When the electron-induced loss of a singly charged hydrogen cation from gas-phase SbH2 leaving neutral SbH and 2 free electrons is calculated with CCSD(T)//ωB97X-D3(BJ) (remark: not checked against measurements), the 0 K thermochemical threshold energy is 16.17 eV.
When the reaction O-H* + HfCp(NMe2)3 → O-Hf(C5H5)(NMe2)2* + HNMe2 (HfCp(NMe2)3 = (cyclopentadienyl)tris(dimethylamido)hafnium) on amorphous SiO2 film surface with an areal OH density of 4.1/nm² (1.45 nm² supercell) is calculated with optB88-vdW//r²SCAN+rVV10 (remark: not checked against measurements; one patch of a glass that a learned potential made; the slab has a lower form), the energy change of reaction from isolated reactants to adsorbed products is -2.23 eV, the reaction energy from the separated reactants to the separated products is -1.95 eV and the E_des of the gaseous product is 0.28 eV.